{"formula": "ordered Cd₀.₅Hg₀.₅S", "case": "thin film exposing the (112̄0) face, about 8 Å thick, with Te for the outermost S", "xc": "DFT-PBEsol", "electron affinity χ [eV]": 4.0}
{"formula": "Ga₃P₂As", "sg": "No. 156", "case": "substitutional sulfur on the phosphorus site (site 2 of 2), 1 in 8", "xc": "DFT-PBEsol", "lattice parameter a [Å]": 3.923, "lattice parameter c [Å]": 9.533, "average bond length at the dopant site (4 nearest neighbors) [Å]": 2.462, "volume change per atom [%]": 1.292}
{"formula": "ordered Mg₀.₅Hg₀.₅Se₀.₅Te₀.₅", "sg": "No. 160", "xc": "PW91", "calculated largest eigenvalue gap in the neighborhood of the Fermi level [eV]": 0.399, "calculated highest occupied to lowest unoccupied eigenvalue gap [eV]": 0.399}
{"formula": "zincblende gallium monophosphide", "case": "substitutional arsenic on the phosphorus site, 1 in 16", "xc": "PET-OMat-S (machine-learned potential)", "substitution energy E_sub [eV]": 0.2}
{"formula": "TaVP₂", "sg": "No. 44", "case": "(100) facet, 9.7 Å film", "xc": "DFT-PBE", "density of states N(E) averaged over approximately EF ± 0.2 eV [states/eV per atom]": 0.687}
{"formula": "wolfram (W)", "sg": "No. 229", "xc": "PW91", "density of states N(E) averaged over approximately EF ± 0.2 eV [states/eV per atom]": 0.458, "avg. Fermi velocity vF [10⁵ m/s]": 8.113}
{"formula": "ordered In₀.₄Ga₀.₄Al₀.₂P", "sg": "No. 8", "xc": "SevenNet-l3i5 (machine-learned potential)", "heat of formation [eV atom⁻¹]": -0.4}
{"formula": "lithium zinc antimonide (LiZnSb)", "sg": "No. 186", "case": "(112̄0) facet, 6.5 Å film", "xc": "DFT (LDA)", "calculated minimum direct band gap [eV]": 0.747}
{"formula": "Ca2N", "sg": "R-3m", "case": "(11-20) surface, 8.9 Å film", "xc": "optB86b-vdW", "remark": "doubtful: it includes the strain energy of another functional's geometry", "E_surf [J m-2]": 1.0}
{"formula": "B32 LiZn", "case": "(111) facet, 10.5 Å film", "xc": "DFT-PBEsol", "WF [eV]": 2.8}
{"formula": "PdNiGe₂", "sg": "No. 31", "case": "(010) facet, 5.6 Å film", "xc": "optB86b-vdW", "remark": "doubtful: it includes the strain energy of another functional's geometry", "E_surf [J m-2]": 1.6}
{"formula": "Ge5Si3C2", "sg": "Cm", "xc": "DFT (LDA)", "remark": "doubtful: it includes the strain energy of another functional's geometry", "heat of formation [eV atom⁻¹]": 0.4}
{"formula": "ordered Sc₀.₂₅In₀.₅Ga₀.₂₅N", "sg": "No. 166", "case": "(112̄0) facet, 6.4 Å film", "xc": "DFT-PBEsol", "E_surf [J m-2]": 1.8}
{"formula": "AlBN₂", "sg": "No. 160", "case": "(112̄0) facet, 11.4 Å film", "xc": "DFT-r2SCAN", "remark": "doubtful: the cells may differ in a second way, such as a distortion that only some of them made, so their differences needn't come from the stated change", "ionisation energy [eV]": 5.3}
{"formula": "ordered SrZr₀.₅Ti₀.₅O₃", "sg": "No. 87", "case": "substitutional nitrogen on the oxygen site (6-fold site), 1 in 18", "xc": "DFT-PBEsol", "cell spin magnetic moment [μ_B]": 1, "largest local spin magnetic moment μ_spin [μ_B]": 0.500}
{"formula": "Sn", "sg": "Fm-3m", "xc": "DFT (LDA)", "remark": "doubtful", "density of states N(E) averaged over approximately EF ± 0.4 eV [states/eV per atom]": 0.602}